Calculated properties

Task: estimate the r2SCAN result for YMgCu [Pnma].
Answer: mean Bader charge (Y) 1.43 e, mean Bader charge (Mg) 1.01 e and mean Bader charge (Cu) -2.44 e

Task: estimate the r2SCAN+rVV10 result for Rb4Tl3AgCl8 [R-3m].
Answer: mean Bader charge (Rb) 0.85 e, mean Bader charge (Tl) 0.71 e, mean Bader charge (Ag) 0.63 e and mean Bader charge (Cl) -0.77 e

Task: estimate the r2SCAN result for Sc2Ir5SiB2 [P4/mbm].
Answer: mean Bader charge (Sc) 1.68 e, mean Bader charge (Ir) -0.85 e, mean Bader charge (Si) 0.86 e and mean Bader charge (B) 0.01 e

Q: What does r2SCAN+rVV10 give for SrSb2S4 [Cc]?
A: The mean Bader charge (Sr) is 1.56 e, the mean Bader charge (Sb) is 1.27 e and the mean Bader charge (S) is -1.03 e.